DFT results

## amorphous SiO2 with a surface OH density of 4.1 nm⁻², etch step (*O)2SiCl2 + HF(g) → (*O)SiCl2F + *OH (HF breaking the Si-O back bond; once the site has reacted with 1 HCl), fourfold-coordinated Si, initially 1.60/1.61 Å from its O neighbors and 2.02/2.04 Å from its Cl neighbors, 1.61 Å bond dissociates, 1.45 nm² simulation cell
HSE06-D3(BJ)//r²SCAN+rVV10 results
remark: one patch of a glass that a learned potential made; one site of one small amorphous model; the surface is metastable, as it has a lower form
computed band gap of the thin slab before the reaction step, including surface states: 7.42 eV
HOMO level of the slab before the etch step (E_vac = 0): -8.91 eV
E_LUMO (slab, before reaction, vs. vacuum): -1.50 eV
computed band gap of the thin slab at the transition state, including surface states: 7.40 eV
computed E_g of the thin slab with adsorbed products, surface states included: 7.49 eV